hybrid DFT (HSE06) gives Pd at an interstitial site (Pdᵢ) in 1T-HfS₂ (each chemical potential set to the energy per atom of the pure element) (remark: a lower state may be missing; a hybrid suits this metal reservoir poorly; not checked against measurements) a formation energy with Fermi level in mid gap of -0.05 eV, a most stable charge with Fermi level in mid gap of 0.00 e, a formation energy with Fermi level at valence band top (charge +2) of -1.41 eV, a formation energy with Fermi level at valence band top (charge +1) of -0.81 eV and a formation energy with Fermi level at valence band top (charge 0) of -0.05 eV.
binary-encounter-Bethe (BEB) theory on G0W0 levels//ωB97X-D3(BJ) predicts that gaseous Hf(OMe)4(PH3) (name: tetramethoxo(phosphine)hafnium) (remark: not checked against measurements) has a total electron-impact ionization cross section at 10 eV of 0.113 Å², a total electron-impact ionization cross section at 12 eV of 1.48 Å², a total electron-impact ionization cross section at 15 eV of 4.17 Å², a total electron-impact ionization cross section at 20 eV of 10.8 Å², a total electron-impact ionization cross section at 30 eV of 20.0 Å² and a total electron-impact ionization cross section at 50 eV of 27.8 Å².
r²SCAN ΔSCF gives F at an interstitial site adjacent to In substituting for Ga (Fᵢ–In(Ga)) in alpha-GaN (charge -1, atom: F with 5 Ga at 2.00 to 2.59 Å, 6 N at 2.32 to 2.46 Å and 1 In at 2.48 Å, part of the defect) (remark: such values missed their lab check, which had only other elements) a core-level F 1s binding-energy shift (relative to F on N's site at charge +2) of -3.46 eV, an initial-state part of the F 1s shift (relative to F on N's site at charge +2) of -4.03 eV and a final-state (screening) part of the F 1s shift (relative to F on N's site at charge +2) of 0.57 eV.
B3LYP-D4/C-PCM gives the second transition state in the aqueous cleavage of the Zr-O bond of Zr(OH)3-OZr(OH)3 (a cluster model of ZrO2) by F⁻ (6 further explicit waters, etchant at 1 mol/L, a path on which the metal first binds the new group; at this point: Zr-O breaks) a Zr-O distance (bond to the leaving group) of 3.246 Å and a magnitude of the imaginary frequency of 104 cm-1.